First-principles data

| crystal | space group | system | functional | result |
|---|---|---|---|---|
| CdNa2SiSe4 | I-4 | - | r2SCAN | static relative permittivity 8.4 |
| CdGePAs | I212121 | - | LC-ωPBE | calculated Eg 5.50 eV |
| ordered In0.5Ga0.5YN2 | R3m | under uniaxial strain of +1.2% in the [11-20] direction | r2SCAN | volume per atom 15.9 Å³/atom |
| MoCs2OF5 | I4mm | - | PBEsol | me* 4.96 m_e |